Hg5Sn (space group R32, No. 155) | GGA-PBE | unit cell dimension a: 5.915 angstrom | c-axis length: 15.91 angstrom | crystallographic density Dx: 11.59 g/cc | mean distance to the closest neighbouring atom: 3.259 angstrom
CsCl-type MnZn, +0.8% (001) biaxial strain | GGA-PBE | crystallographic density Dx: 7.232 g/cc | mean distance to the closest neighbouring atom: 2.618 angstrom | shortest center-to-vertex distance in the Zn coordination polyhedron: 2.618 angstrom | largest Zn–ligand distance in the first coordination shell: 2.618 angstrom | strain along the (001) plane normal: -1.522 %